DFT results

Within r²SCAN, Ba2CdSi2O7 (P-421m) is found to have a magnetic moment of 0.00 μB per atom. Within GGA-PBE, monoclinic Ti5S8 (C2/m) is found to have a density of 3.48 g/cm³, an energy above competing phases of 0 meV/atom, a cohesive energy of 5.33 eV/atom and a states at Fermi level of 0.52 per eV per atom. monoclinic CuMn2O4H (C2/m) was studied in r²SCAN, where its density equals 4.84 g/cm³, its energy above competing phases equals 21 meV/atom and its cohesive energy equals 4.60 eV/atom. Within r2SCAN+U, orthorhombic Mo3O8 (Cmmm) (remark: the magnetic order is undecided) is found to have a largest atomic moment of 0.56 μB, a magnetisation of 0.06 T, a size of the spin polarisation at Fermi level of 8 % and a lead of parallel spins over the best other order of 29 meV per magnetic atom. K2Ga2O(BO3)2 (P321) was studied in HSE06, where its computed least direct gap equals 5.66 eV, its density equals 3.11 g/cm³ and its energy above competing phases equals -22 meV/atom. hexagonal TlCoCl3 (P6_3/mmc) was studied in r2SCAN+U+rVV10, where its formation energy equals -1.10 eV per atom. tetragonal Li3I2Br (P4_2/mmc) was studied in GGA-PBE, where its magnetic moment equals 0.00 μB per atom. monoclinic Tl3InCl6 (P2_1/c) was studied in r2SCAN+rVV10, where its volume equals 29.3 Å³ per atom. Measurements on HfN (cubic, Fm-3m) find a shear modulus of 202 GPa. Measurements on HfN (rock salt, Fm-3m) find a Young's modulus of 411 GPa. hexagonal HfN (P6_3/mmc) was studied in r²SCAN, where its shear modulus equals 190 GPa and its Young's modulus equals 464 GPa. trigonal Li5Mn3N6 (P31m) was studied in r²SCAN, where its density equals 3.95 g/cm³, its cohesive energy equals 3.86 eV/atom and its states at Fermi level equals 0.228 per eV per atom. Within r²SCAN, cubic Sc4Os7As6 (Im-3m) is found to have a formation energy of -0.61 eV per atom. RbFeSBr2 (Immm) was studied in r2SCAN+rVV10, where its volume equals 30.8 Å³ per atom. Within r2SCAN+U, monoclinic NbVO3(OH) (Cc) is found to have a density of 4.82 g/cm³ and an energy above competing phases of 42 meV/atom. Within r2SCAN+U, monoclinic NaV4O8 (Cm) is found to have a computed band gap of 0.40 eV. hexagonal BaCdOS (P6_3mc) was studied in HSE06, where its computed band gap equals 3.03 eV. Within r²SCAN, monoclinic CaEu2O3 (C2/c) is found to have a formation energy of -3.06 eV per atom.